Calculated properties

| compound | space group | system | theory | remark | isotropic HFCC a_iso of antimony-121 [MHz] | ¹²¹Sb dipolar hyperfine coupling T (A∥ = a_iso + 2T) [MHz] |
|---|---|---|---|---|---|---|
| diamond cubic silicon | Fd3̄m, no. 227 | (Sb_Si–C_Si) defect complex, charge 0, spin 1/2, about C3v symmetry, nucleus: Sb with 3 Si at 2.57 to 2.58 Å and 1 C at 2.58 Å, part of the defect, 2.58 Å from the atom with the most spin | PBEsol on HSE06 geometries | the isotropic part lacks core polarization; in a test radical the isotropic part was over 25% off the all-electron value | 2255 | 40.3 |
| beta-Si3N4 | P63/m | Sb on N's site, charge -1, spin 1/2, on the N site with 3 Si at a mean 1.74 Å, about Cs symmetry, nucleus: Sb with 3 Si at 2.36 to 2.39 Å, part of the defect, 2.36 Å from the atom with the most spin | hybrid DFT (HSE06) | this charge is never the stable one; the isotropic part lacks core polarization | -30.6 | -3.07 |
| sinoite (disilicon dinitride oxide) | - | point defect Sb_Si, charge 0, spin 1/2, about C1 symmetry, nucleus: Sb with 1 O at 1.98 Å and 3 N at 1.99 to 2.02 Å, part of the defect and with the most spin | DD-PBE0 on HSE06 geometries | the isotropic part lacks core polarization | 8996 | 160 |
| α-Al2O3 | R-3c | Sb on Al's site, charge +1, spin 1/2, about C3 symmetry, nucleus: Sb with 6 O at 2.03 to 2.11 Å, part of the defect and with the most spin | PBEsol on HSE06 geometries | this charge is never the stable one; the isotropic part lacks core polarization; in a test radical the isotropic part was over 25% off the all-electron value | 15817 | 33.7 |
| IGZO | P2/m, no. 10 | point defect Sb_Ga, Ga and Zn ordered in rows, charge +1, spin 1/2, about Cs symmetry, nucleus: Sb with 5 O at 1.94 to 2.15 Å, part of the defect and with the most spin | hybrid DFT (HSE06) | this charge is never the stable one; the isotropic part lacks core polarization | 10805 | 80.9 |
| HZO | Pc, no. 7 | point defect Sb_Hf, polar orthorhombic phase, Hf and Zr in alternate (001) planes, charge -2, spin 1/2, about C1 symmetry, nucleus: Sb with 5 O at 2.04 to 2.45 Å, part of the defect, 3.32 Å from the atom with the most spin | DD-PBE0 on HSE06 geometries | this charge is never the stable one; a lower, rearranged state exists; the isotropic part lacks core polarization | 313 | 37.4 |